According to v2-sregTM, Ti5Al [Cmmm] (-1.6% biaxial strain in the (001) plane) has a theoretical bandgap of 0.00 eV.
At the PBEsol level, MnFe2PtNi2 [P4mm] (remark: doubtful) shows a total magnetic moment per atom of 0.00 μB/atom.